Calculated properties

According to HSE06+D3(BJ), rhombohedral Ga$_3$N$_2$P (R3, rhombohedral) has a calculated smallest direct gap of 1.131 eV.